DFT results

CuAl3P2Se2 (P-4m2, tetragonal), +1% biaxial strain in the (001) plane
functional: PBEsol
strain energy: 1.331 meV atom⁻¹
half-trace of the in-plane stress tensor (compression negative): 1.014 GPa

Ti3RuCN3 (R3m, rhombohedral), on the lattice of Ti3NbCN3
functional: HSE06
N(E) within ~0.2 eV of EF: 0.357 states/eV per atom